compound  space group  case  functional  remark  γ_surf [J m-2]
(100) LaRhAsF surface  No. 129  12.0 Å film  MS-B86bl  doubtful: it includes the strain energy of another functional's geometry  0.85
(010) BaS2 surface  No. 15  9.4 Å film  SCAN  doubtful: it includes the strain energy of another functional's geometry  0.63